Task: estimate the r2SCAN meta-GGA result for a cobalt interstitial (Co_{i}) in indium gallium zinc oxide (ZnInGaO4) (space group R3m).
Answer: shortest Co–O bond length, q = +2 2.03 Å and shortest Co–O bond length, q = +1 2.10 Å

Q: What does r2SCAN meta-GGA give for a cobalt interstitial (Co_{i}) in ordered Hf0.5Zr0.5O2 (space group Cmmm)?
A: The shortest Co–O bond length, q = +4 is 1.86 Å, the shortest Co–O bond length, q = +3 is 1.88 Å and the shortest Co–O bond length, q = -1 is 1.90 Å.